{"formula": "Ba1 Ru1 Y3", "sg": "No. 51", "case": "(001) face, film thickness 13.3 Å", "xc": "hybrid DFT (HSE06)", "D(E) averaged from about 0.2 eV below to about 0.2 eV above E_F [states/eV per atom]": 0.873}
{"formula": "Ba1 Pd2 Sb1 Sn1", "sg": "No. 11", "case": "(010) face, film thickness 7.0 Å", "xc": "hybrid DFT (HSE06)", "computed band gap E_g [eV]": 0.0}
{"formula": "Al1 O6 Sc1 Y2", "sg": "No. 14", "case": "(010) face, film thickness 8.3 Å", "xc": "WC", "conduction band minimum below the vacuum level [eV]": 2.3}
{"formula": "Al9 Nb1 Ti2", "sg": "No. 139", "case": "neutral Nb_Ti defect, pure-element reservoirs, 48-atom supercell", "xc": "DFT-PBEsol", "E_f [eV]": -0.1}
{"formula": "R-phase BiFeO3", "case": "Re_Fe defect, on 1 of 8 sublattice sites", "xc": "r2SCAN+rVV10", "energy of substitution [eV]": 1.7}
{"formula": "Ti2Ir2Co2ZnGa", "sg": "P-4m2", "case": "Mn substituting for Ti (site 2 of 2), 1 in 8", "xc": "DFT-PBEsol", "D(E) averaged from about 0.4 eV below to about 0.4 eV above E_F [states/eV per atom]": 0.440, "spin polarization P close to the Fermi level [%]": 43.37, "total spin moment per cell [Bohr magnetons]": 7.218, "maximum local spin moment [Bohr magnetons]": 3.029}
{"formula": "stannite Cu2ZnSiS4", "sg": "I-42m", "case": "Sb substituting for S, 1 in 16", "xc": "DFT-PBEsol", "computed E_LUMO − E_HOMO [eV]": 0.000}
{"formula": "Ag1 S2 Sb1", "sg": "No. 13", "case": "(100) face, film thickness 9.8 Å", "xc": "HSE12", "computed band gap E_g [eV]": 2.1, "expt.": "bulk Ag1 S2 Sb1 (phase not stated): band gap 1.72 eV"}
{"formula": "Al5 Co2 Ni1 Ru2", "sg": "No. 38", "case": "(010) face, film thickness 4.1 Å", "xc": "MACE-MPA-0 (machine-learned potential)", "surface energy [J/m²]": 2.1}
{"formula": "Co5 Ir3", "sg": "No. 139", "case": "neutral Ir_Co defect (next to 6 Co and 6 Ir), 32 atoms/cell", "xc": "DFT-PBEsol", "D(E) averaged from about 0.4 eV below to about 0.4 eV above E_F [states/eV per atom]": 1.370, "spin polarization P close to the Fermi level [%]": -7.47, "total spin moment per cell [Bohr magnetons]": 24.84, "maximum local spin moment [Bohr magnetons]": 1.554}
{"formula": "Ta3 W4", "sg": "No. 139", "case": "(001) face, film thickness 11.3 Å", "xc": "hybrid DFT (HSE06)", "computed band gap E_g [eV]": 0.0}
{"formula": "Cu2 Hg1 I4", "sg": "No. 111", "case": "neutral H_i defect, pure-element reservoirs, 28-atom supercell", "xc": "r2SCAN+D3(BJ)-ATM", "E_f [eV]": 1.1}